- elpasolite Rb$_{2}$NaYF$_{6}$: DFT (r2SCAN) (remark: has imaginary modes) most imaginary phonon frequency -42 cm-1, highest phonon frequency 500 cm-1
- Cu2Mg(PO4)2 [P1]: DFT (r2SCAN) rms displacement at 298 K (P, a) 0.066 Å, rms displacement at 298 K (P, b) 0.071 Å, rms displacement at 298 K (P, c) 0.066 Å, rms displacement at 298 K (O, a) 0.086 Å, rms displacement at 298 K (O, b) 0.089 Å, rms displacement at 298 K (O, c) 0.088 Å
- orthorhombic KY$_{2}$CuS$_{4}$ [Cmcm, No. 63]: DFT (r2SCAN) computed least direct gap 1.29 eV
- tetragonal Nb$_{2}$Rh$_{2}$GaSb [I-42d, No. 122]: DFT (r2SCAN) strongest infrared line 229 cm-1, strongest infrared line's intensity 1277 km/mol, total infrared intensity 3122 km/mol, highest polar longitudinal frequency 274 cm-1
- rhombohedral TlHoS$_{2}$ [R-3m, No. 166]: r2SCAN+SOC undoped Seebeck coefficient (a, 900 K) 175 μV/K, undoped Seebeck coefficient (c, 900 K) 539 μV/K
- monoclinic Y$_{5}$Ru$_{2}$O$_{12}$ [C2/m, No. 12]: DFT (r2SCAN) vibrational free energy (50 K) 65 meV/atom, vibrational free energy (100 K) 64 meV/atom, vibrational free energy (200 K) 56 meV/atom, vibrational free energy (298 K) 40 meV/atom, vibrational free energy (600 K) -44 meV/atom, vibrational free energy (1000 K) -211 meV/atom
- monoclinic In$_{2}$Cr$_{3}$O$_{8}$ [C2/m, No. 12]: r2SCAN+U nearest neighbours (Cr–O) 1.90 Å, nearest neighbours (In–O) 2.12 Å
- rhombohedral Ba$_{3}$YIrO$_{6}$ [R-3c, No. 167]: DFT (r2SCAN) highest phonon frequency 563 cm-1, highest longitudinal phonon frequency at gamma 563 cm-1, mean phonon frequency 268 cm-1, Debye temperature of the mean phonon frequency 514 K, widest phonon gap 0 cm-1, zero point energy 49.8 meV/atom